With PBE, we obtain for a (11-20)-oriented surface of PdNi intermetallic [R-3m] (8.1 Å slab) a surface energy of 1.67 J/m².

With PBEsol, we obtain for a (010)-oriented surface of tantalum tungsten oxide TaWO4 [Cmmm] (14.2 Å slab) (remark: doubtful: it includes the strain energy of another functional's geometry) a surface energy of 1.41 J/m².

Calculations on a (001)-oriented surface of Na4SnS4 (sodium tetrathiostannate) [P-421c] (3.5 Å slab) with PBEsol yield a surface energy of 0.34 J/m².

With MACE-MPA-0 (machine-learned potential), we obtain for a (100)-oriented surface of CaMnO3 (calcium manganite) [Pnma] (10.7 Å slab) (remark: not the ground state) a surface energy of 0.93 J/m².

With PET-OMAD-S (machine-learned potential), we obtain for the (100) surface of GaAlN2 [Pmn21] (9.5 Å film) a surface energy of 2.08 J/m².

Calculations on the (001) surface of scheelite SrWO4 [I41/a] (11.8 Å film) with LDA yield a surface energy of 0.67 J/m².

With PET-OMat-S (machine-learned potential), we obtain for the (110) surface of TiNbRu2 [P4/mmm] (6.5 Å film) a surface energy of 2.28 J/m².

Calculations on a (11-20)-oriented surface of wurtzite cadmium telluride [P63mc] (4.7 Å slab) with PBEsol+D3(BJ) yield a surface energy of 0.44 J/m².

With PBE, we obtain for a (10-11)-oriented surface of palladium cobalt silicide PdCo2Si6 [P-3m1] (6.2 Å slab) (remark: doubtful: it includes the strain energy of another functional's geometry) a surface energy of 1.09 J/m².

Calculations on a (11-20)-oriented surface of Al2AsP [R3m] (9.9 Å slab) with PBEsol yield a surface energy of 0.88 J/m².

Calculations on a (100)-oriented surface of AsBaNi2P [I4mm] (7.9 Å slab) with PBEsol yield a surface energy of 0.86 J/m².

With PET-OMat-S (machine-learned potential), we obtain for the (010) surface of GaAlAsSb [Cm] (8.4 Å film) a surface energy of 0.47 J/m².

Calculations on a (11-20)-oriented surface of NiSi2 (nickel disilicide) [P-3m1] (7.1 Å slab) with PBEsol yield a surface energy of 1.30 J/m².

Calculations on a (11-20)-oriented surface of AlAsInSb [R3m] (5.9 Å slab) with PBE yield a surface energy of 0.39 J/m².

Calculations on a (110)-oriented surface of Ru2PtNi2Al5 intermetallic [P4/mmm] (4.3 Å slab) with r2SCAN+rVV10 (remark: doubtful: it includes the strain energy of another functional's geometry) yield a surface energy of 2.20 J/m².

Calculations on a (001)-oriented surface of scandium tantalum niobium oxide Sc2TaNbO8 [Immm] (3.4 Å slab) with MACE-MPA-0+D3(BJ) (machine-learned potential) yield a surface energy of 1.17 J/m².

With PBEsol, we obtain for the (010) surface of Hf2Ti2NbN5 [Imm2] (4.4 Å film) a surface energy of 1.58 J/m².

Calculations on the (001) surface of TiGeSi [P2/c] (12.1 Å film) with PBE yield a surface energy of 1.61 J/m².

Calculations on a (11-20)-oriented surface of zirconium tungsten carbide ZrWC2 [P-6m2] (4.6 Å slab) with MACE-MPA-0 (machine-learned potential) yield a surface energy of 2.49 J/m².

With PBE, we obtain for a (010)-oriented surface of GeMoSi [P21/m] (6.8 Å slab) a surface energy of 1.93 J/m².

With LDA, we obtain for a (11-20)-oriented surface of CGePbSi [P3m1] (5.7 Å slab) a surface energy of 1.13 J/m².

Calculations on the (110) surface of β-SrSi2 [I41/amd] (7.8 Å film) with MACE-MPA-0 (machine-learned potential) yield a surface energy of 0.68 J/m².

Calculations on a (100)-oriented surface of KMgBi intermetallic [P4/nmm] (4.9 Å slab) with PBE (remark: doubtful: it includes the strain energy of another functional's geometry) yield a surface energy of 0.35 J/m².

Calculations on a (001)-oriented surface of anhydrite (calcium sulfate) (14.0 Å slab) with r2SCAN yield a surface energy of 0.43 J/m².

Calculations on a (010)-oriented surface of Ge2Sb2Te5 (GST) [Cm] (9.0 Å slab) with PBEsol yield a surface energy of 0.28 J/m².

Calculations on the (100) surface of In2AlP2As [Imm2] (6.2 Å film) with r2SCAN (remark: doubtful: it includes the strain energy of another functional's geometry) yield a surface energy of 0.81 J/m².

With MACE-MPA-0 (machine-learned potential), we obtain for a (100)-oriented surface of GeO4Si [P-421m] (6.5 Å slab) a surface energy of 0.96 J/m².

With PET-OMat-S (machine-learned potential), we obtain for a (100)-oriented surface of Ag2NiSn intermetallic [Pmn21] (9.1 Å slab) a surface energy of 0.69 J/m².

With PBE, we obtain for a (100)-oriented surface of tetragonal hafnium oxide (8.9 Å slab) (remark: doubtful: it includes the strain energy of another functional's geometry) a surface energy of 1.40 J/m².

With PBEsol, we obtain for the (110) surface of CdSiBi2 [I-42d] (6.9 Å film) a surface energy of 0.38 J/m².

With PET-OMat-S (machine-learned potential), we obtain for the (100) surface of ZrGeO4 [I-4m2] (5.8 Å film) a surface energy of 0.69 J/m².

Calculations on a (11-20)-oriented surface of BGaSb2 [P3m1] (7.9 Å slab) with MACE-MPA-0 (machine-learned potential) yield a surface energy of 0.32 J/m².